DFT results

[hybrid DFT (HSE06)] ordered GeTe₀.₅Se₀.₅ (112̄0) surface in R3m, no. 160, 10.1 Å slab: electron affinity = 4.1 eV
[DFT (PBE)] Ag₆SnSb in Pmm2, no. 25, Al-on-Sn substitution, site fraction 1/4: lattice constant a = 4.834 Å, lattice constant b = 6.091 Å, lattice constant c = 5.271 Å, mean distance from the doped site to its 12 nearest neighbours = 2.935 Å, change in volume per atom = -1.368 %
[PBE+D3(BJ)] wurtzite GeC (101̄0) surface in P6₃mc, no. 186, 8.4 Å thick hydrogen-passivated film: electron affinity = 1.8 eV
[DFT (PBEsol)] ordered Ga₀.₇₅Al₀.₂₅P₀.₇₅As₀.₂₅ in P3m1, no. 156, neutral Al vacancy, 32-atom supercell (remark: doubtful: the moment doesn't fit the electron count, so bands are partly filled on this k-mesh): net spin moment of the cell = 0.668 μB, largest spin moment on one atom = 0.134 μB